Calculated properties

| Compound | Symmetry | Case | Theory | Remark | Result |
|---|---|---|---|---|---|
| α-Al2O3 | - | interstitial Fe atom (Fe_i), net spin 2 μB at charge +4 and 1 μB at charge +3 | HSE06 hybrid DFT | an unsure charge correction | transition level (+4/+3) above Ev 0.18 eV; transition level (+4/+3) below Ec 7.94 eV |
| monoclinic HfO2 | P2_1/c, monoclinic | Y at the Hf position adjacent to an interstitial H atom (Y_Hf–H_i), net spin 1 μB at charge -1 and 0 μB at charge -2, in a metastable form at charge -1 | HISS | one charge is never the lowest (negative U); the pair isn't bound at some charges; this method missed its lab check | double acceptor level (−1/−2) above Ev 3.42 eV; double acceptor level (−1/−2) below Ec 3.15 eV |
| 4H-SiC | P63mc | S on C's site next to a vacancy of Si, in its lowest form at each charge | r2SCAN meta-GGA | the spin is unsure; its two charges lie on unlike sites or axes; not checked against measurements | acceptor ionization energy (0/−1) 1.53 eV; pressure coefficient of ε(0/-1) − EV 2 meV/GPa; shift per unit pressure of the (0/-1) trap depth measured from the conduction band edge, EC − ET 1 meV/GPa |
| zinc-blende BP | F-43m, cubic | Sc at the B position (Sc_B) | r²SCAN with HSE06 band edges | not converged with the cell's size; less sure for a partly filled d or f shell | double donor level (+2/+1) above Ev 0.32 eV; double donor level (+2/+1) below Ec 1.64 eV |
| normal spinel MgAl2O4 | - | Ru at the Mg position (Ru_Mg) | DD-RSH-CAM | less sure for a partly filled d or f shell; a charge may not be stable; the host's gap may be too wide | transition level (−1/−3) above Ev 9.06 eV; transition level (−1/−3) below Ec 0.17 eV |
| 2H-MoTe2 | - | interstitial O atom (O_i) | HSE06 hybrid DFT | a lower state may be missing; a charge may not be stable; this method missed its lab check | acceptor ionization energy (0/−1) 1.14 eV; acceptor level (0/−1) below Ec 0.07 eV |
| Lu substitutional at the W site of freestanding single-layer 2H-WS2 | - | - | dielectric-dependent range-separated hybrid r²SCAN | such values missed their lab check | double acceptor level (−1/−2) above Ev 2.38 eV; double acceptor level (−1/−2) below Ec 0.54 eV; ε(-1/-2) − E_vac -4.05 eV |
| adsorbed Ti atom on suspended monolayer MoS2 (2H phase) under 2% biaxial compression | - | - | dielectric-dependent range-separated hybrid r²SCAN | such values missed their lab check | double donor level (+2/+1) above Ev 0.60 eV; double donor level (+2/+1) below Ec 2.41 eV; ε(+2/+1) − E_vac -5.97 eV |
| cubic CdTe | - | Tc at the Cd position (Tc_Cd), net spin 4 μB at charge +1 and 5 μB at charge 0 | HSE06 hybrid DFT | the spin is unsure | donor level (+1/0) above Ev 0.19 eV; donor ionization energy (+1/0) 1.33 eV |
| BiSbTe3 | P2/m, monoclinic | C at the Bi position (C_Bi), an ordered alloy | HSE06 hybrid DFT | an unsure finite-size correction; spin-orbit coupling matters here, and is left out; a charge may not be stable; this method missed its lab check | donor level (+1/0) above Ev 0.31 eV; donor ionization energy (+1/0) 0.33 eV; acceptor ionization energy (0/−1) 0.53 eV; acceptor level (0/−1) below Ec 0.10 eV |
| monoclinic ZrO2 | P2_1/c, monoclinic | C at the O position (C_O), on the O site with 3 Zr neighbours at a mean 2.09 Å, net spin 2 μB at charge +2 and 1 μB at charge +1, in a metastable form at charge +2 | DD-r²SCAN | one charge is never the lowest (negative U) | double donor level (+2/+1) above Ev 3.18 eV; double donor level (+2/+1) below Ec 2.83 eV |
| rhombohedral BaTiO3 | - | interstitial Mo atom (Mo_i) | r²SCAN with HSE06 band edges | a lower state may be missing; less sure for a partly filled d or f shell; an unsure finite-size correction; a charge may not be stable; the host's gap is unsure; the guest may have taken a host atom's site | transition level (+4/+3) above Ev 2.66 eV; transition level (+4/+3) below Ec 1.29 eV |
| CH on Se's site in free-standing monolayer PdSe2 (pentagonal) | - | - | rev-vdW-DF2 | such values missed their lab check | donor level (+1/0) above Ev -0.29 eV; donor ionization energy (+1/0) 1.68 eV; ε(+1/0) − E_vac -5.88 eV; acceptor ionization energy (0/−1) 0.59 eV; acceptor level (0/−1) below Ec 0.80 eV; ε(0/-1) − E_vac -5.01 eV |
| Ge4SeS3 | P-1, triclinic | interstitial O atom (O_i), an ordered alloy | DD-RSH-CAM | a lower state may be missing; this method missed its lab check | transition level (0/−2) above Ev 1.15 eV; transition level (0/−2) below Ec 0.42 eV |
| rutile GeO2 | - | Ni at the Ge position (Ni_Ge), net spin 1 μB at charge -1 and 2 μB at charge -2 | DD-r²SCAN | - | double acceptor level (−1/−2) above Ev 2.42 eV; double acceptor level (−1/−2) below Ec 2.58 eV |
| cubic BN | - | interstitial Si atom (Si_i) | r²SCAN with HSE06 band edges | a lower state may be missing; the guest may have taken a host atom's site; an unsure finite-size correction; the host's gap may be too narrow | transition level (+4/+2) above Ev 1.64 eV; transition level (+4/+2) below Ec 4.15 eV; double donor level (+2/+1) above Ev 2.60 eV; double donor level (+2/+1) below Ec 3.19 eV |
| interstitial Au in amorphous SiO2 | - | mean over cells' lowest sites | HSE06 on r²SCAN geometries | not checked against measurements; a learned potential made the glass; inside a band | double donor level (+2/+1) above Ev -0.04 eV |
| interstitial oxygen in amorphous gallium zinc oxide (Ga:Zn = 1:2) | - | at a site where it rests at charge 0 as a peroxide ion, with O bonded to Zn at 1.97 Å, Zn at 2.04 Å, Zn at 2.20 Å, and O bonded to Zn at 2.01 Å, Ga at 2.20 Å, Zn at 2.50 Å | r2SCAN meta-GGA | a learned potential made the glass; not checked against measurements, and a related check on crystals missed; one site in one model | transition level (0/−2) above Ev 0.67 eV |
| Si-I | - | S–vacancy pair (S_Si–V_Si), in its lowest form at each charge | HSE06 hybrid DFT | the spin is unsure | acceptor ionization energy (0/−1) 1.06 eV; pressure coefficient of ε(0/-1) − EV 26 meV/GPa; shift per unit pressure of the (0/-1) trap depth measured from the conduction band edge, EC − ET -44 meV/GPa |
| wurtzite GaN | P6_3mc, hexagonal | Li at the Ga position adjacent to Zn at the Ga position (Li_Ga–Zn_Ga), net spin 2 μB at charge +1 and 1 μB at charge 0 | DD-r²SCAN | - | donor level (+1/0) above Ev 0.83 eV; donor ionization energy (+1/0) 2.86 eV |
| interstitial Rh in amorphous Ga2O3 | - | mean over cells' lowest sites | PBEsol on r²SCAN geometries | not checked against measurements; a learned potential made the glass; charge or spin leaves the guest in some cells; this method may prefer other sites; inside a band | donor level (+1/0) above Ev 2.05 eV; acceptor ionization energy (0/−1) 2.08 eV |
| Zn2SnO4 | P4122 | Co on Sn's site | G₀W₀@r²SCAN + r²SCAN relaxation energies | less sure for a partly filled d or f shell; the host's gap may be too narrow; not converged with the cell's size; not checked against measurements | acceptor ionization energy (0/−1) 2.17 eV |
| cubic Y2O3 | Ia-3, cubic | Bi at the Y position (Bi_Y), on the Y site with 6 O neighbours at a mean 2.28 Å, net spin 1 μB at charge -3 and 0 μB at charge -4 | HSE06 hybrid DFT | one charge is never the lowest (negative U); it has rearranged away from the named sites; the same atoms are lower as another defect | transition level (−3/−4) above Ev 5.19 eV; transition level (−3/−4) below Ec 0.47 eV |
| wurtzite ZnO | P63mc | Te on O's site, net spin 0 μB at charge +6 and 1 μB at charge +5 | HISS | the same atoms are lower as another defect; it has rearranged away from the named sites; one charge is never the lowest (negative U); an unsure charge correction; this method missed its lab check | transition level (+6/+5) above Ev 1.78 eV; transition level (+6/+5) below Ec 1.68 eV |